Calculated properties

Calculations on a Mo_Zn center in ZnO (net charge: +3, unpaired electrons: 1) with DFT-r2SCAN yield an off-center displacement of Mo of 0.27 Å.